DFT results

Task: estimate the r²SCAN+rVV10 result for a free-standing ZrO$_2$ slab (parent phase: monoclinic P21/c, orientation: (011), cation layers: 8) (pristine surface, (2×1) cell) (remark: not checked against measurements).
Answer: average bond length d$_{avg}$ of surface O coordinated to 2 metal atoms 1.98 angstrom, average Bader charge on surface O atoms bonded to 2 cations -1.21 e, average bond length d$_{avg}$ of surface O coordinated to 3 metal atoms 2.14 angstrom and average Bader charge on surface O atoms bonded to 3 cations -1.33 e